DFT results

GAM gives O substituting for F (site 3 of 3) in BaSn2F5I in Pmma (1 in 20) (remark: doubtful: the moment doesn't fit the electron count, so bands are partly filled on this k-mesh) a total magnetic moment per cell of 0.666 Bohr magnetons and a largest local spin magnetic moment μ_spin of 0.196 Bohr magnetons. TM predicts that a Ga_i[0] center in ordered Ga0.375Al0.625P0.875As0.125 in R3m (48-atom host supercell) (remark: doubtful) has a total magnetic moment per cell of 0.023 Bohr magnetons and a largest local spin magnetic moment μ_spin of 0.001 Bohr magnetons. DFT (r2SCAN) gives a H_O center (site 1 of 4) in Sr3Sn2O7 in Cmcm (1/28 substitution) a total magnetic moment per cell of 1 Bohr magnetons and a largest local spin magnetic moment μ_spin of 0.096 Bohr magnetons. DFT (LDA) gives a V_Cd[0] center in ordered Cd0.25Hg0.25Zn0.5S in I-4 (32-atom host supercell) (remark: doubtful: the moment doesn't fit the electron count, so bands are partly filled on this k-mesh) a total magnetic moment per cell of 0.918 Bohr magnetons and a largest local spin magnetic moment μ_spin of 0.181 Bohr magnetons. BLYP predicts that a Sb_Te center (4-fold site) in K2Te5 in C2/m (1/20 substitution) (remark: doubtful) has a total magnetic moment per cell of 0.011 Bohr magnetons and a largest local spin magnetic moment μ_spin of 0.001 Bohr magnetons. DD-RSH-CAM gives an Al_Se center in β-InSe in P63/mmc (1/16 substitution) (remark: doubtful: the moment doesn't fit the electron count, so bands are partly filled on this k-mesh) a total magnetic moment per cell of 1.5 Bohr magnetons and a largest local spin magnetic moment μ_spin of 0.179 Bohr magnetons. DFT (PBEsol) predicts that Ta substituting for V in NaZr2VF11 in C2/m (1 in 4) has a total magnetic moment per cell of 6 Bohr magnetons and a largest local spin magnetic moment μ_spin of 2.285 Bohr magnetons. MGGAC predicts that a Cr_Fe center (site 1 of 2) in Cs6Fe2O5 in Cm (1/4 substitution) has a total magnetic moment per cell of 1.993 Bohr magnetons and a largest local spin magnetic moment μ_spin of 3.472 Bohr magnetons. r2SCAN+D3(BJ) gives a neutral Sb vacancy (next to 3 Al and 1 Ga) in Ga5Al2As5Sb2 in Cm (42-atom cell) (remark: doubtful: the moment doesn't fit the electron count, so bands are partly filled on this k-mesh) a total magnetic moment per cell of 0.675 Bohr magnetons and a largest local spin magnetic moment μ_spin of 0.087 Bohr magnetons. DFT (PBEsol) gives a Ge_V center (site 1 of 2) in monoclinic InVO4 in C2/m (1/4 substitution) a total magnetic moment per cell of 1 Bohr magnetons and a largest local spin magnetic moment μ_spin of 0.302 Bohr magnetons. DFT (r2SCAN) predicts that a V_P[0] center in a sheet of CaPS3 (40-atom host supercell) has a total magnetic moment per cell of 1 Bohr magnetons and a largest local spin magnetic moment μ_spin of 0.188 Bohr magnetons. DFT (PBEsol) predicts that Sb substituting for Te in KTe in P63/mmc (1 in 16) has a total magnetic moment per cell of 1 Bohr magnetons and a largest local spin magnetic moment μ_spin of 0.297 Bohr magnetons. DFT (PBEsol) predicts that a neutral Sr-on-Tl antisite (site 2 of 2) in SrTl2SnCl6 in R3 (30-atom cell) has a total magnetic moment per cell of 1 Bohr magnetons and a largest local spin magnetic moment μ_spin of 0.285 Bohr magnetons. DFT (PBEsol) predicts that a neutral Al vacancy (site 1 of 4) in ScAlN2 in Pm (32-atom cell) (remark: doubtful) has a total magnetic moment per cell of 1 Bohr magnetons. HSE06+D3(BJ) gives a V_Cl[0] center in SbTeCl in P3m1 (27-atom host supercell) (remark: doubtful) a total magnetic moment per cell of 0.500 Bohr magnetons and a largest local spin magnetic moment μ_spin of 0.067 Bohr magnetons. DFT (r2SCAN) predicts that a V_Zn[0] center (site 2 of 3) in ordered Mg0.125Zn0.875O in I-42m (32-atom host supercell) has a total magnetic moment per cell of 2 Bohr magnetons and a largest local spin magnetic moment μ_spin of 0.403 Bohr magnetons. DFT (r2SCAN) predicts that a B_N center in pyrite-type SiN2 (1/16 substitution) has a total magnetic moment per cell of 2 Bohr magnetons. DFT (r2SCAN) predicts that a Sn_Li center in ilmenite LiNbO3 (1/8 substitution) has a total magnetic moment per cell of 1 Bohr magnetons and a largest local spin magnetic moment μ_spin of 0.340 Bohr magnetons. DFT (r2SCAN) predicts that Fe substituting for Rh in ZrRhPdNi in Pmmm (1 in 8) (remark: doubtful) has a total magnetic moment per cell of 5.549 Bohr magnetons. DFT (PBEsol) predicts that a V_F[0] center in NaBiF6 in R-3 (32-atom host supercell) (remark: doubtful: it relaxed to a cell whose proportions differ from the given one's by over 8%) has a total magnetic moment per cell of 1 Bohr magnetons and a largest local spin magnetic moment μ_spin of 0.166 Bohr magnetons. DFT (r2SCAN) predicts that a Cd_Hf center in cotunnite HfO2 in Pnma (1/8 substitution) has a total magnetic moment per cell of 2 Bohr magnetons and a largest local spin magnetic moment μ_spin of 0.414 Bohr magnetons. DFT (PBEsol) predicts that a V_Rb[0] center (8-fold site) in Rb4MnBr6 in R-3c (44-atom host supercell) has a total magnetic moment per cell of 19 Bohr magnetons and a largest local spin magnetic moment μ_spin of 4.358 Bohr magnetons. TASK predicts that a V_Rb[0] center in RbKMnF6 in F-43m (36-atom host supercell) has a total magnetic moment per cell of 11 Bohr magnetons and a largest local spin magnetic moment μ_spin of 2.789 Bohr magnetons. DFT (LDA) gives a Re_Mn center (site 1 of 2) in MgMn5O8 in I-4m2 (1/10 substitution) (remark: not the ground state; doubtful: the moment doesn't fit the electron count, so bands are partly filled on this k-mesh) a total magnetic moment per cell of 37.75 Bohr magnetons and a largest local spin magnetic moment μ_spin of 4.469 Bohr magnetons.